Computed values

Task: estimate the HSE06 result for Cr3RuV4 (Pmmm).
Answer: calculated energy band gap 0.00 eV

Task: estimate the PBEsol result for a (100) slab of Au6MgPd (I4/mmm) (4.0 Å film).
Answer: calculated energy band gap 0.00 eV

Task: estimate the HSE06 result for Cd5S3SeTe (Imm2).
Answer: calculated energy band gap 1.35 eV

Q: What does LDA give for a (110) film of PdNi4 (about 9 Å thick ({100} on the underlying cubic axes), with Au for the outermost Pd)?
A: The calculated energy band gap is 0.00 eV.

Task: estimate the r2SCAN+D3(BJ) result for a (010) slab of Ga2SrZn (Cmcm) (10.6 Å film).
Answer: calculated energy band gap 0.00 eV

Task: estimate the HSE06 result for Ag7Au2 (C2/m).
Answer: calculated energy band gap 0.00 eV

Q: What does HSE03 give for a (100) film of Pt5Ag6 (about 9 Å thick ({211} on the underlying cubic axes))?
A: The calculated energy band gap is 0.00 eV.

Q: What does HSEsol+SOC give for a thin (111)-oriented layer of TeTi3 (about 7 Å thick, with Sn for the outermost Ti)?
A: The calculated energy band gap is 0.00 eV.

Q: What does PBEsol+U give for the (010) surface of GdSi (Pnma) (3.8 Å film)?
A: The calculated energy band gap is 0.00 eV.

Q: What does PBEsol+DMFT give for a (001) film of VPt3 (about 9 Å thick ({0001} on the underlying hexagonal axes), with Ni for the outermost Pt)?
A: The calculated energy band gap is 0.00 eV.

Task: estimate the HSE06+D3 result for a 2D slab of SbSe2 (C2/m) (2 layers).
Answer: calculated energy band gap 1.55 eV

Q: What does LDA give for a (010) slab of AsAuTe (Cm) (4.0 Å film)?
A: The calculated energy band gap is 0.00 eV.

Task: estimate the vdW-DF result for Bi2O6PbSn (R3).
Answer: calculated energy band gap 2.02 eV

Task: estimate the SCAN+rVV10 result for Co2N2Sr (I4/mcm).
Answer: calculated energy band gap 0.00 eV

Q: What does PBEsol give for TiCr2O6 (P-31m)?
A: The calculated energy band gap is 0.00 eV.

Q: What does PBEsol+DMFT give for a (110) slab of L21 AlCo2Nb (4.2 Å film)?
A: The calculated energy band gap is 0.00 eV.

Task: estimate the PBEsol+DMFT result for a (10-11) slab of Pd2SnTi2 (R-3m) (3.7 Å film).
Answer: calculated energy band gap 0.00 eV

Q: What does r²SCAN give for Cl4HgK2 (C2/m)?
A: The calculated energy band gap is 2.87 eV.

Q: What does SCAN give for a (110) slab of O3PbRb2 (Pnma) (7.9 Å film)?
A: The calculated energy band gap is 2.09 eV.

Q: What does r²SCAN give for Co5CuNi (R3m)?
A: The calculated energy band gap is 0.00 eV.

Q: What does HSEsol give for a 2D slab of ILaTl (P-3m1) (2 layers)?
A: The calculated energy band gap is 0.61 eV.

Q: What does PBEsol give for Ba2AgO4 (I4/mmm)?
A: The calculated energy band gap is 0.00 eV.

Q: What does HSE06 give for PSe2SiY4 (P2/m)?
A: The calculated energy band gap is 0.00 eV.

Q: What does PBEsol give for CGe3Si2 (P3m1)?
A: The calculated energy band gap is 0.00 eV.